Calculated properties

Compound & Space group & Theory & Remark & Energy of formation [eV/atom] \\
\hline
YSc3S4 & Pm-3m & DFT-PBEsol & - & -2.0 \\
rhombohedral Al₄NAsSb₂ & R3m, rhombohedral & DFT-r2SCAN & - & -0.2 \\
BaLaAgS3 & Cmcm & DFT-HSE06 & - & -1.9 \\
RbCdYBr5Cl & P1 & PET-MAD-S 1.6 (machine-learned potential) & - & -2.0 \\
Cs2TeS2 & Cmc21 & DFT-r2SCAN & - & -1.0 \\
CaIrRuGe2 & I-4m2 & r²SCAN+rVV10 & - & -0.7 \\
tetragonal NbTaAl₆ & P4/mmm, tetragonal & DFT-PBEsol & - & -0.4 \\
rhombohedral Sn₆PbSi₃ & R3m, rhombohedral & DFT (LDA) & doubtful: it includes the strain energy of another functional's geometry & 0.2 \\
monoclinic Sr₂N₂Cl & C2/c, monoclinic & MACE-MPA-0 (machine-learned potential) & - & -1.3 \\
BaAs2Te4 & R-3m & rVV10 & - & -0.4 \\
orthorhombic LuNbO₄ & Cmcm, orthorhombic & vdW-DF-C09 & doubtful: it includes the strain energy of another functional's geometry & -3.2 \\
trigonal LiInSb & P3̄m1, trigonal & MS2 & doubtful: it includes the strain energy of another functional's geometry & -0.3 \\
monoclinic Cd₂Zn₂SeS₃ & C2, monoclinic & PET-OMAD-S (machine-learned potential) & - & -0.7 \\
trigonal Ti₃S₂Se₄ & P3m1, trigonal & rVV10 & - & -1.2 \\
rhombohedral B₅P₃AsSb & R3m, rhombohedral & DFT (LDA) & doubtful: it includes the strain energy of another functional's geometry & -0.1 \\
hexagonal RbZn₅ & P6/mmm, hexagonal & BEEF-vdW & - & 0.0 \\
GaAl3P3Sb & Amm2 & DFT-PBEsol & - & -0.4 \\
La2Si3 & Imm2 & DFT (LDA) & - & -0.6 \\
La4Sb2S3 & P-3m1 & r²SCAN+rVV10 & doubtful: it includes the strain energy of another functional's geometry & -1.9 \\
tetragonal Sn₃Ge₂C & I4̄m2, tetragonal & DFT (LDA) & doubtful: it includes the strain energy of another functional's geometry & 0.5 \\
tetragonal Fe₄Ir & I4/m, tetragonal & SevenNet-0 (machine-learned potential) & - & -0.1 \\
hexagonal Cu₆ZnAl & P6̄m2, hexagonal & DFT-r2SCAN & - & -0.1 \\
tetragonal Cd₄BeSeTe₄ & I4̄m2, tetragonal & DFT-PBEsol & - & -0.4 \\
cubic GaTaO₄ & F4̄3m, cubic & TM & - & -2.3 \\
HgGaI & P3m1 & r²SCAN+rVV10 & - & -0.3 \\
LaPt2Al2B & P4/mmm & MS-PBEl & - & -0.7 \\
tetragonal MgAgP & P4/nmm, tetragonal & vdW-DF2 & - & -0.2 \\
cubic Cu₂Ge & Fm3̄m, cubic & SCAN & - & 0.1 \\
tetragonal SrMgZnGa₂ & I4̄m2, tetragonal & r²SCAN+D3(BJ) & doubtful: it includes the strain energy of another functional's geometry & -0.4 \\
NbPt2Al & P4/mmm & SevenNet-0 (machine-learned potential) & - & -0.8 \\
tetragonal ZnAc₂O₄ & I4/mmm, tetragonal & DFT-r2SCAN & - & -3.0 \\
orthorhombic TiIrPtNi & Pmmm, orthorhombic & DFT-PBEsol & - & -0.7 \\